gas-phase dissociative electron attachment e⁻ + Si(OH)3(OMe) → Si(OH)3⁻ + OCH3 / r²SCAN-D4//ωB97X-D3(BJ) (remark: not checked against measurements) / thermochemical onset at 0 K 3.84 eV
gaseous SiH3(StBu)⁻, doublet, anion of: (tert-butanethiolato)silane / ωB97X-D3(BJ) (remark: the ion is at best metastable) / maximum Hirshfeld atomic spin population among the single-atom H ligands at the Si centre 0.13 / Hirshfeld spin population on the tert-butanethiolato ligand 0.33
monoclinic (P21/c) Hf0.5Zr0.5O2 with Al on 6.25% of the cation sites, Sc on 6.25% of the cation sites and compensating vacancies on 3.12% of the O sites, stress-free, one quasi-random Hf14Zr14Al2Sc2O62 cell / HSE06 (remark: not checked against measurements) / mean optical dielectric constant 4.27
ion-pair production in the gas phase (e + BBr<sub>2</sub>I → BBr<sub>2</sub>⁺ + I⁻ + e) / PBE0-D3(BJ)//ωB97X-D3(BJ) (remark: not checked against measurements) / thermochemical onset at 0 K 7.63 eV